LAK on r2SCAN geometries gives Br-substituted SnO2 (P42/mnm, 1.04% of the O sublattice, dopant concentration 5.7×10²⁰ cm⁻³) (ordered uncharged dopants of point symmetry mm2, r2SCAN-optimized lattice of the undoped material, spin-orbit effects ignored) (remark: the same calculation in HSE06 missed its lab check; another form is close in energy, and other methods may prefer it) an optical effective mass along c (undoped host with as many electrons in rigid bands) of 0.309 m_e and an optical effective mass perpendicular to c (undoped host with as many electrons in rigid bands) of 0.376 m_e. r2SCAN meta-GGA predicts that Zn2SnO4 (P4122) with Hf on 3.12% of the Zn sites (7.7×10²⁰ cm⁻³) (periodic array of neutral dopants, site beside 6 O, at the undoped r2SCAN lattice, no spin-orbit coupling) (remark: the same calculation in HSE06 missed its lab check) has an optical effective mass along c (undoped host with as many electrons in rigid bands) of 0.465 m_e and an optical effective mass perpendicular to c (undoped host with as many electrons in rigid bands) of 0.474 m_e. LAK on r2SCAN+rVV10 geometries gives 2H-MoSe2 (P63/mmc) with Cl on 1.56% of the Se sites (5.0×10²⁰ cm⁻³) (bulk layered crystal, periodic array of neutral dopants, at the undoped r2SCAN+rVV10 lattice, site symmetry 3m, no spin-orbit coupling) (remark: the same calculation in HSE06 missed its lab check; another form is close in energy, and other methods may prefer it) an optical effective mass along c (undoped host with as many electrons in rigid bands) of 0.600 m_e and an optical effective mass perpendicular to c (undoped host with as many electrons in rigid bands) of 0.708 m_e. r2SCAN meta-GGA predicts that anatase TiO2 (I41/amd) with F on 0.781% of the O sites (4.6×10²⁰ cm⁻³) (periodic array of neutral dopants, at the undoped r2SCAN lattice, no spin-orbit coupling) (remark: the same calculation in HSE06 missed its lab check) has an optical effective mass along c (undoped host with as many electrons in rigid bands) of 5.09 m_e and an optical effective mass perpendicular to c (undoped host with as many electrons in rigid bands) of 0.541 m_e. HSE06 on r2SCAN geometries predicts that GaAlAs2 (P-4m2) doped with selenium to 6.8×10²⁰ cm⁻³ (3.12% of the arsenic sites) (ordered alloy, neutral dopants in a periodic supercell, undoped r2SCAN lattice parameters, without SOC) (remark: this method missed its lab check) has an optical effective mass along c (undoped host with as many electrons in rigid bands) of 0.368 m_e and an optical effective mass perpendicular to c (undoped host with as many electrons in rigid bands) of 0.307 m_e. LAK on r2SCAN geometries predicts that InAlP2 (P-4m2) doped with zinc to 3.4×10²⁰ cm⁻³ (3.12% of the indium sites) (ordered alloy, neutral dopants in a periodic supercell, undoped r2SCAN lattice parameters, without SOC) (remark: the same calculation in HSE06 missed its lab check) has an optical effective mass along c (undoped host with as many holes in rigid bands) of 0.749 m_e and an optical effective mass perpendicular to c (undoped host with as many holes in rigid bands) of 0.591 m_e. LAK on r2SCAN geometries predicts that GaAlAs2 (P-4m2) doped with cadmium to 6.8×10²⁰ cm⁻³ (6.25% of the aluminum sites) (ordered alloy, neutral dopants in a periodic supercell, undoped r2SCAN lattice parameters, without SOC) (remark: the same calculation in HSE06 missed its lab check) has an optical effective mass along c (undoped host with as many holes in rigid bands) of 0.498 m_e and an optical effective mass perpendicular to c (undoped host with as many holes in rigid bands) of 0.499 m_e. r2SCAN meta-GGA gives wurtzite-structure CdS (P6₃mc) with an In concentration of 1.2×10²¹ cm⁻³, i.e. 6.25% of the Cd replaced (regular array of uncharged dopant atoms, r2SCAN+rVV10-optimized cell of the undoped host, spin-orbit effects omitted) (remark: the same calculation in HSE06 missed its lab check) an optical effective mass along c (undoped host with as many electrons in rigid bands) of 0.487 m_e and an optical effective mass perpendicular to c (undoped host with as many electrons in rigid bands) of 0.519 m_e. TASK on r2SCAN geometries gives InN:Sn (P6₃mc) with [Sn] = 8.9×10²⁰ cm⁻³ (2.78% of In sites) (periodically doped with neutral impurities, r2SCAN cell parameters from before doping, excluding SOC) (remark: the same calculation in HSE06 missed its lab check) an optical effective mass along c (undoped host with as many electrons in rigid bands) of 0.367 m_e and an optical effective mass perpendicular to c (undoped host with as many electrons in rigid bands) of 0.403 m_e. HSE06 on r2SCAN geometries predicts that GaAlAs2 (P-4m2) with Be on 6.25% of the Al sites (6.8×10²⁰ cm⁻³) (ordered alloy, periodic array of neutral dopants, at the undoped r2SCAN lattice, no spin-orbit coupling) (remark: this method missed its lab check) has an optical effective mass along c (undoped host with as many holes in rigid bands) of 0.467 m_e and an optical effective mass perpendicular to c (undoped host with as many holes in rigid bands) of 0.471 m_e. HSE06 on r2SCAN geometries gives InAlP2:Cd (P-4m2, 12.5% of In sites, [Cd] = 1.4×10²¹ cm⁻³) (ordered alloy, neutral dopants in a periodic supercell, undoped r2SCAN lattice parameters, without SOC) (remark: this method missed its lab check) an optical effective mass along c (undoped host with as many holes in rigid bands) of 0.690 m_e and an optical effective mass perpendicular to c (undoped host with as many holes in rigid bands) of 0.656 m_e.